DFT results

formula	space group	system	method	remark	highest-frequency Γ mode without LO–TO splitting [cm⁻¹]
Ti-Mn-Pd compound Ti3Mn2Pd	P4/mmm, #123	-	SevenNet-0 (machine-learned potential)	without LO-TO splitting	283
lead aluminum niobium oxide Pb2AlNbO6	Fm-3m, #225	-	SOGGA	without LO-TO splitting	811
O6 Pb1 Ru1 Te1	P312, #149	+1% biaxial strain in the (0001) plane	PBEsol	without LO-TO splitting	631
CsLiGeF6	P312	+1.5% biaxial strain in the (0001) plane	HSE06	without LO-TO splitting	611
V-Mo-Pd compound V3Mo2Pd	P4/mmm, #123	-	PET-MAD-S 1.6 (machine-learned potential)	without LO-TO splitting	279
WTiS2Se2	P-6m2	on the lattice of WNbS2Se2	BEEF-vdW	without LO-TO splitting	399
Bi2 O6 Te1	Ccce, #68	on the lattice of Bi2SeO6	r2SCAN+D4	without LO-TO splitting	809
Y-Sc-Au-Ag compound YScAuAg	P4mm, #99	-	PET-MAD-S 1.6 (machine-learned potential)	without LO-TO splitting	204